First-principles data

## TiVS2 (space group P-6m2, #187)
r2SCAN results
calculated density: 4.59 g/cm^3
energy relative to the most stable decomposition products: 160 meV/atom
atomization energy per atom: 5.14 eV/atom
DOS(E_F): 0.44 per eV per atom